Calculated properties

compound	case	theory	remark	result
zincblende AlN with 16.7% Dy cation substitution	stress-free, one quasi-random Al40Dy8N48 cell	GGA-PBEsol	not checked against measurements	energy difference from the wurtzite phase, E − E_wurtzite 72.0 meV per formula unit
vacancy-compensated Sc-doped ZrO2 in the antipolar Pbca structure, 6.25% Sc on cation sites, 1.56% V_O on O sites	clamped to the polar phase's (111) plane at -1% biaxial strain, in its own lowest orientation, one quasi-random Zr30Sc2O63 cell	r²SCAN+rVV10	-	mean Bader charge on Sc atoms 2.11 e; mean Bader charge on Zr atoms 2.69 e; mean Bader charge on O atoms -1.35 e
gas-phase reaction SiMe3(OMe) → SiHMe3 + HCHO	-	transition-state theory on CCSD(T)//PBE0-D3(BJ)	not checked against measurements	decadic logarithm of k∞ in s⁻¹ at a temperature of 200 °C -22.9; decadic logarithm of k∞ in s⁻¹ at a temperature of 300 °C -16.7; decadic logarithm of k∞ in s⁻¹ at a temperature of 400 °C -12.3
In2O3 in the amorphous phase	In atom (with a share of the trapped electrons; neighbours O at 2.05, 2.07 and 2.29 Å; nearest metal In at 2.87 Å; 1.62 Å from the defect) at an O vacancy (charge 0; the missing O was bonded to 4 In; nearest metals In at 1.6 Å, In at 1.8 Å, In at 2.2 Å, In at 2.5 Å and In at 3.6 Å)	LAK ΔSCF on r²SCAN geometries	not checked against measurements; a learned potential made the glass	XPS chemical shift ΔEb of the In 3d level relative to its mean in the defect-free film -0.43 eV
second transition state in the aqueous cleavage of the Si-Ge bond of Si(OSiH3)3-GeH3 (a cluster model of SiGe under its native oxide) by F⁻	3 further explicit waters, etchant at 1 mol/L, associative path; at this point: Si-Ge breaks	B3LYP-D4/C-PCM	-	Si–Ge(leaving group) distance 2.928 Å; magnitude of the imaginary vibrational frequency 88 1/cm
InGaZnO4 in the amorphous phase	In atom (bonded to 5 O; 3.55 Å from the defect) at an O vacancy (charge 0; the missing O was bonded to 2 In and 1 Ga; nearest metals Ga at 1.7 Å, In at 1.9 Å, In at 2.7 Å, In at 3.5 Å and In at 3.6 Å)	r²SCAN	such values missed their lab check, which had only other elements; a learned potential made the glass	C_Q (e²qQ/h) of ¹¹⁵In 136 MHz; electric field gradient asymmetry parameter 0.42
ZrCl4 adsorbed on Si(100)-(2×1), with one Cl on each dimer atom	coverage 0.85 per nm², intact	CCSD(T)-corrected RPA+rSE//r²SCAN+rVV10	not checked against measurements	E_ads (negative for stable adsorption) -0.36 eV
formation of adsorbed CH3CHCH2 from Co(CH2CHCH2)* and H*, leaving Co*, on Al/Co-terminated CoAl(110)	-	harmonic transition-state theory on RPBE//rev-vdW-DF2	may include the slab's own magnetism; the program warned about an electronic state	log10 of the backward rate constant in site⁻¹ s⁻¹ at 300 °C and unit coverages 2.7
oxidation of the Ge–Ge bond in the germanium cluster model GeH(GeH3)2–GeH3 by peracetic acid in aqueous solution	3 further explicit waters, etchant at 1 mol/L, one-step oxidation	PBE0-D3(BJ)/SMD//B3LYP-D4	this method missed its lab check; the change with temperature is unreliable; B3LYP-D4 and ωB97M-V disagree, so the saddle may be misplaced; ωB97M-V's barriers for Ge and SiGe are far above those from measured etch rates	log10 of the per-bond transition state theory rate in s⁻¹ at 80 °C in 1 M etchant -7.4
dissociation of SiH3Br* into SiH2Br* and H* on the Si-terminated TiSi(210) surface (lattice parameters b < c < a)	-	rev-vdW-DF2	this method missed its lab check; it probably has a faster way to split	transition-state energy relative to the adsorbed reactant 0.18 eV; transition-state energy relative to the gas-phase reactant -1.43 eV
β-Si3N4(0001) with 6.0 NH2 and 6.0 NH per nm²	reaction N-H* + CoCp2 → N-Co(C5H5)* + CpH (first ligand exchange), 1.50 nm² cell	r²SCAN+rVV10	this method missed its lab check on barriers; a spin crossing wasn't calculated	activation barrier relative to the adsorbed state 1.98 eV; transition-state energy relative to the separated reactants 1.44 eV; barrier for the back reaction of the adsorbed products 0.35 eV; overall energy barrier including desorption (largest rise from any state to a later one) 1.98 eV
monoclinic HfO2	Fe_{Hf}, charge +1, spin 5/2, about C1 symmetry, nucleus: O with 1 Fe at 2.05 Å and 3 Hf at 2.10 to 2.22 Å, 2.05 Å from the atom with the most spin	PBEsol on HSE06 geometries	not a gapped ground state in this method	isotropic ¹⁷O HFCC -12.7 MHz; electron–nuclear dipolar coupling constant T for ¹⁷O (A∥ = A_iso + 2T) -3.08 MHz; nuclear quadrupole coupling constant of ¹⁷O -1.69 MHz; Voronoi spin population of the atom 0.129 electrons
oxidation of the Si-Si bond in the SiGe cluster model Si(GeH3)2(OH)-SiH3 by aqueous H2O2	3 further explicit waters, etchant at 1 mol/L, multistep oxidation	r²SCAN-D4/SMD//B3LYP-D4	this method missed its lab check	relative Gibbs energy of the pre-reactive complex (25 °C, separated reactants as zero) 17.5 kJ mol⁻¹; ΔGIM relative to the sum of the isolated reactants (adduct intermediate, T = 25 °C) 61.6 kJ mol⁻¹; Gibbs energy at 25 °C of the second activated complex (formation of Si–O, scission of Si–Si and O–O, transfer of hydrogen) taking the separated reactants as zero 63.8 kJ mol⁻¹; relative Gibbs energy of the post-reaction complex (25 °C, separated reactants as zero) -492.1 kJ mol⁻¹
BH2N(C(CH3)(NCH3))(CH3) adsorbed on Cu(111)	-	RPBE//rev-vdW-DF2	the same calculation in rev-vdW-DF2 missed its lab check	adsorption energy (negative values indicate binding) 0.42 eV; formation energy referenced to gas-phase BH3, NH3, CH4 and H2 4.47 eV
amorphous In-Zn-O with In:Zn = 1:3	O atom (bonded to 1 In and 3 Zn; 3.50 Å from the defect) at an O vacancy (charge 0; the missing O was bonded to 2 In and 2 Zn; nearest metals Zn at 1.6 Å, In at 2.0 Å, Zn at 2.2 Å, In at 2.6 Å and Zn at 2.7 Å)	HSE06 on r²SCAN geometries	such values missed their lab check; a learned potential made the glass; it may ionize in a larger cell	electric quadrupole coupling constant C_Q of the O-17 nucleus -2.70 MHz
ZrCp(NMe2)3 adsorbed on AlN(0001), with NH2 on three in four of the top Al atoms and NH3 on the rest	coverage 1.00 per nm², intact	rev-vdW-DF2//r²SCAN+rVV10	not checked against measurements; the slab has an unscreened polarization field	E_ads (negative for stable adsorption) -0.69 eV
aqueous cleavage of the Si-O bond of SiF2-O in the ring SiF2O(SiH2O)4 (a cluster model of SiO2) by F⁻	3 further explicit waters, etchant at 1 mol/L, associative path	ωB97M-V/SMD//B3LYP-D4	this method missed its lab check; the change with temperature is unreliable	Δ‡G at 80 °C (greatest increase from the reactants or any preceding local minimum) 50.6 kJ mol⁻¹; log10 of the per-bond transition state theory rate in s⁻¹ at 80 °C in 1 M etchant 5.4
P21/c monoclinic phase of ZrO2 with Te dopants occupying 6.25% of cation sites	stress-free, one quasi-random Zr30Te2O64 cell	GGA-PBEsol	not checked against measurements	average high-frequency dielectric constant ε∞ 5.45
polar orthorhombic ZrO2	Cl_{i}	DD-RSH-CAM	a lower state may be missing; the guest may have taken a host atom's site; this method missed its lab check	trap level Et − Ev (−1/+1) 2.92 eV; trap depth Ec − Et (−1/+1) 3.55 eV; trap level Et − Ev (−2/−1) 5.52 eV; trap depth Ec − Et (−2/−1) 0.94 eV
Ge-I	Zn_{i}	DD-RSH-CAM	an unsure finite-size correction; a lower state may be missing; this method missed its lab check on levels	zero-phonon line for hole capture in charge state 0 0.43 eV; Franck-Condon shift dFC for capture of a hole by a center of charge 0 0.04 eV; PL peak position for radiative hole capture by the 0 charge state 0.39 eV; emission bandwidth at 300 K for hole capture by a center of charge 0 0.11 eV
gaseous CCl2Br	name: bromodichloromethyl radical	ωB97M-V//ωB97X-D3(BJ)	not checked against measurements	vertical IP 8.33 eV; vertical EA 0.91 eV; adiabatic electron affinity Eea 2.10 eV; anion vertical electron detachment energy (VEDE) 3.20 eV
antipolar orthorhombic HfO2 (space group Pbca) in which aluminum and cerium substitute for 12.5% and 6.25% of the cations, respectively, and 3.12% of the oxygen sites are left empty to compensate	stress-free, one quasi-random Hf26Al4Ce2O62 cell	r²SCAN+rVV10	not checked against measurements	energy difference from the polar Pca2_1 phase, E − E(Pca2_1) -12.0 meV per formula unit
the reaction MoOF2* → MoOF* + F* on Mo(321)	-	RPBE//rev-vdW-DF2	this method puts whole depositions too far uphill	energy of reaction with all species adsorbed separately -0.86 eV
Al_Si defect 2.1 Å beneath the Sc-terminated (010) surface of ScSi	axes c < a < b	BEEF-vdW on rescaled rev-vdW-DF2 geometries	the same calculation in rev-vdW-DF2 missed its lab check on pure metals; run without spin, though it may be magnetic	substitutional energy of Al at the Si site (μ_Al and μ_Si from the pure solids) 0.76 eV
O interstitial in a TiN(001)/amorphous HfO2/TiN(001) stack with 5.2 additional O per nm²	1.8 Å from the electrode's outer plane at interface 2, 8.6×10¹³ per cm²	GGA-PBEsol	one site in one model; the defect moves or rebonds away from this site	number of electrons the electrode gains from the defect, from Bader analysis -0.86; oxygen Bader charge -1.16 e
SiF3(NH2) + H3PO4 → NH3 + SiF3(OP(O)(OH)2) in aqueous solution	undissociated molecules at 1 mol/L in pure water, no explicit solvent	LC-ωPBE-D3(BJ)/SMD//B3LYP-D4	checked against only a few measurements	ΔG_rxn at 25 °C -4.1 kJ mol⁻¹
c-BP	Cr_{B}, neutral, 3 unpaired electrons	PBEsol (partly with r²SCAN force constants) + T-matrix and Boltzmann transport	the same calculation in r2SCAN missed its lab check; leaves out scattering by the defect's spin or reorientation; rough, as it's largely extrapolated to long waves; rough, as its electronic state depends on the k-points; sensitive to a small gap between the defect's levels	lattice part of the thermal conductivity at 300 K with 1 × 10²¹ defects per cm³ 19.2 W/(m·K)
amorphous SiO2 with 4.1 OH/nm²	tetrakis(tert-butoxo)hafnium adsorbed on a full inhibitor layer of bis(dimethylamino)dimethylsilane (bound by SiMe2(NMe2)2 + H* → SiC4H12N* + C2H7N; 2.1 per nm²), 1.45 nm² cell, gas at 10 Pa	transition-state theory on optB88-vdW//r²SCAN+rVV10	not checked against measurements; crowded by its periodic images; one patch of a glass that a learned potential made; the slab has a lower form; with estimated vibrations	log10(equilibrium coverage) of the molecularly adsorbed species at 250 °C, as a fraction of sites and with reactions neglected -4.8
the gas-phase reaction GeH2 → GeH + H	-	PBE0-D3(BJ)	-	BDE at 298 K 277.9 kJ mol⁻¹; entropy change of the reaction at 298 K and 1 bar 100 J/(mol K)
wurtzite-type Al0.75Sc0.25N with magnesium substituted on 8.33% and zirconium on 8.33% of the cation sites	stress-free, one quasi-random Al28Sc12Zr4Mg4N48 cell	HSE	the same calculation in r2SCAN+rVV10 missed its lab check	kt² 25.0 %
amorphous TiO2 with 4.1 OH per nm², carrying the product of O-H* + MoF6 → O-MoF5* + HF (with that O pulled off the surface in the product's settled form)	reaction MoOF5* + H2 → MoHOF4* + HF, 1.46 nm² cell	optB88-vdW//r²SCAN+rVV10	not checked against measurements; one patch of a glass that a learned potential made; the precursor's own reaction is doubtful; the reference surface relaxed to a lower form; the surface rearranged as it relaxed	transition-state energy relative to the separated reactants 1.49 eV; reaction energy to the adsorbed products, relative to the separated reactants 1.09 eV; reaction energy including product desorption, relative to the separated reactants 1.54 eV; overall reaction energy, separated reactants to separated products (annealed surface) 1.41 eV; reaction energy for desorption of the gaseous product 0.45 eV
the gas-phase ligand exchange SiHCl3 + Zn(C2H5)2 → SiHCl2CH2CH3 + Zn(C2H5)Cl	-	ωB97X-D3(BJ)	-	Si–Cl interatomic distance for the bond that reacts in the first reactant 2.03 Å; Mayer bond order (MBO) of the reactive Si–Cl bond in the first reactant 1.22; Hirshfeld charge of Si in the first reactant 0.35 e; internuclear distance of the reacting Zn–C bond in the second reactant 1.96 Å; Mayer bond order of the reacting Zn-C bond in the second reactant 0.97; Zn Hirshfeld charge (reactant 2) 0.48 e